First-principles data

With r2SCAN+rVV10, we obtain for a surface Si atom (bonded to 3 O, and to N of the adsorbate; 1.4 Å below the adsorbate-free surface's top heavy atom) beside reacted Mo(NMe2)4 (inserted into a surface Si-O bond) on amorphous SiO2 surface at a coverage of 4.1 F atoms per nm² (surface coverage 0.69 nm⁻²) (remark: one small patch, and a learned potential made the glass; the surface is metastable, as it has a lower form; other products may be lower) a minimum Si–O bond length of 1.61 Å, a largest bond length d(Si–O) of 1.66 Å and a Si–N bond length to the adsorbate of 1.74 Å.